H⁻ formation from gaseous MnH(CO)4 by electron-induced ion-pair dissociation, leaving Mn(CO)4⁺; r2SCAN-D4//ωB97X-D3(BJ) (remark: not checked against measurements; a ground state's spin is unsure); thermochemical threshold energy at 0 K: 9.94 eV
W(CO)2(NH3)⁻ + CO⁺ ion-pair channel of gas-phase W(CO)3(NH3) under electron impact; ωB97M-V//ωB97X-D3(BJ) (remark: not checked against measurements); thermochemical threshold energy at 0 K: 16.25 eV
the gas-phase dissociative electron attachment e⁻ + SnH2(NCMe) → SnH2⁻ + MeCN, NCMe: acetonitrile; B2GP-PLYP-D3(BJ)//ωB97X-D3(BJ) (remark: not checked against measurements); thermochemical threshold energy at 0 K: -0.49 eV
dissociative electron ionisation of an isolated SeO2Cl molecule giving neutral SeO2, Cl⁺ and 2 outgoing electrons; CCSD(T)//ωB97X-D3(BJ) (remark: not checked against measurements); thermochemical threshold energy at 0 K: 13.35 eV